DFT results

Sn7Si5 [P3m1, no. 156]
functional: PBEsol
E_form: 0.19 eV per atom

PtNiSi2 [Pmn2_1, no. 31]
functional: MACE-MPA-0 (machine-learned potential)
E_form: -0.58 eV per atom

CsFeHfF7 [Cmcm, no. 63]
functional: PBE+U
E_form: -3.53 eV per atom

VFe2PtSb8 [P2/m, no. 10]
functional: PBE
E_form: -0.12 eV per atom

K4Pd3AuPb4 [C222, no. 21]
functional: PBEsol
E_form: -0.21 eV per atom

Pb2Si3 [Cm, no. 8]
functional: PBE
remark: doubtful: it includes the strain energy of another functional's geometry
E_form: 0.37 eV per atom

In2GaBP4 [Pm, no. 6]
functional: SevenNet-0 (machine-learned potential)
E_form: -0.11 eV per atom

In7PAs5Sb [R3m]
functional: PBEsol
E_form: -0.16 eV per atom

CuNiSe2 [P3m1]
functional: LDA
remark: doubtful: it includes the strain energy of another functional's geometry
E_form: 0.02 eV per atom

In5GaSb6 [Cm, no. 8]
functional: r2SCAN
remark: doubtful: it includes the strain energy of another functional's geometry
E_form: -0.23 eV per atom

Rb3MnZn2F9 [P6_3/mmc, no. 194]
functional: PBE+U
E_form: -2.88 eV per atom

AuPd3Sn4 [C2/m, no. 12]
functional: r2SCAN
remark: doubtful: it includes the strain energy of another functional's geometry
E_form: -0.40 eV per atom

Fe2ZrWO8 [Amm2, no. 38]
functional: PBE
remark: not the ground state
E_form: -1.89 eV per atom

ScRuPd [Imma, no. 74]
functional: rSCAN
remark: doubtful: it includes the strain energy of another functional's geometry
E_form: -0.49 eV per atom

LuTaO4 [P-4m2, no. 115]
functional: PBE
remark: doubtful: it includes the strain energy of another functional's geometry
E_form: -3.07 eV per atom

CeAgSb2 [P4/nmm, no. 129]
functional: r2SCAN
remark: doubtful: it includes the strain energy of another functional's geometry
E_form: -0.74 eV per atom

MgHgZn3S5 [R3m, no. 160]
functional: PET-OMat-S (machine-learned potential)
E_form: -0.78 eV per atom

Sr2SnTiO6 [P4/mmm, no. 123]
functional: PBEsol
E_form: -2.79 eV per atom

Ca4IBr7 [Cm, no. 8]
functional: PBEsol
E_form: -2.14 eV per atom

HgZn3Se2Te2 [P3m1]
functional: r2SCAN
remark: doubtful: it includes the strain energy of another functional's geometry
E_form: -0.52 eV per atom

AgIn2Sn [Cmmm]
functional: LDA
E_form: 0.08 eV per atom

SnGeSe2 [Pmn2_1, no. 31]
functional: LDA
E_form: -0.36 eV per atom

GeSnO2 [P4mm, no. 99]
functional: LDA
remark: doubtful: it includes the strain energy of another functional's geometry
E_form: -1.42 eV per atom

Fe5Co4Pt2Ni3 [P4mm, no. 99]
functional: PBE
E_form: -0.04 eV per atom

LaNbO4 [I41/a]
functional: revPBE
remark: doubtful: it includes the strain energy of another functional's geometry
E_form: -3.02 eV per atom

ZrNb3Si4 [Pmmm, no. 47]
functional: PET-OMat-S (machine-learned potential)
E_form: -0.37 eV per atom

Zr3NiSi4 [Pm, no. 6]
functional: PBEsol
E_form: -0.71 eV per atom

BiSbS3, nanosheet
functional: rSCAN
remark: doubtful: it includes the strain energy of another functional's geometry
E_form: -0.31 eV per atom

Pb2ZrTiO6 [P4/mmm, no. 123]
functional: SevenNet-0 (machine-learned potential)
E_form: -2.35 eV per atom

Cd6S4SeTe [P3m1, no. 156]
functional: PET-OMat-S (machine-learned potential)
E_form: -0.59 eV per atom

K4I3Cl [Pm-3m, no. 221]
functional: PET-MAD-S 1.6+D3(BJ) (machine-learned potential)
E_form: -1.99 eV per atom

Mg2Cu3Zn [R-3m, no. 166]
functional: PBE
E_form: -0.18 eV per atom